TlYTe₂ in R3̄m; r2SCAN; high-frequency dielectric constant ε∞ (r2SCAN) 8.87
β-KBiSe₂; r2SCAN; high-frequency dielectric constant ε∞ (r2SCAN) 8.17